| crystal | space group | system | theory | remark | result | observed |
|---|---|---|---|---|---|---|
| Au5Sn | P2/m | - | HSE12 | doubtful | theoretical VBM–CBM gap 0.00 eV | Au5Sn (R32): band gap = 0 eV (a metal, no gap) |
| Ag2ZnSiO4 | Pc | +1.5% biaxial strain in the (010) plane, other dimensions held | DFT-HSE06 | - | theoretical minimum direct band gap 2.318 eV | - |
| Pb4SSe3 | C2/m | - | MACE-MPA-0 (machine-learned potential) | - | lowest optical phonon frequency at Γ (imaginary shown as negative) 31.79 1/cm | - |
| WNbRe2Te8 | Imm2 | - | r2SCAN+rVV10 | - | formation energy from the elements -0.08 eV atom⁻¹ | - |